Calculations on an N atom (bonded to 3 C, and to Ru of the surface; one of 2 alike) of intact adsorbed 1,3-dimethylimidazol-2-ylidene on O-precovered Ru(0001) (0.25 ML, hcp sites, 2×2) (adsorption density 0.99 nm⁻²) with r2SCAN on r2SCAN+rVV10 geometries (remark: a bond of the surface opens) yield an atoms-in-molecules (AIM) charge on N in the ground state of -1.17 e, a N Bader charge (core-hole state, incl. hole charge) of -1.16 e and an increase in the adsorbate's Bader electron population with the core hole (an overestimate of the charge transfer) of 0.78.

With r²SCAN, we obtain for the (Va(N)–Ga(Al)) defect complex in aluminium nitride (charge -1, atom: N with 3 Al at 1.86 to 1.87 Å and 1 Ga at 2.04 Å, 2.0 Å from the defect) (remark: the vacancy's electrons may be shared out unevenly) a QTAIM atomic charge of N in the ground state of -2.23 e and a change in N Bader charge relative to the perfect crystal of 0.18 e.

With r²SCAN, we obtain for a Be(Ga) center in gallium mononitride (charge -1, atom: N with 1 Be at 1.83 Å and 3 Ga at 1.93 Å, 1.8 Å from the defect) a QTAIM atomic charge of N in the ground state of -1.73 e and a change in N Bader charge relative to the perfect crystal of -0.12 e.

With r2SCAN on r2SCAN+rVV10 geometries, we obtain for an N atom (bonded to H and 2 C) of intact adsorbed imidazole on bare Cu(111) (coverage 1.14 per nm²) an atoms-in-molecules (AIM) charge on N in the ground state of -1.34 e.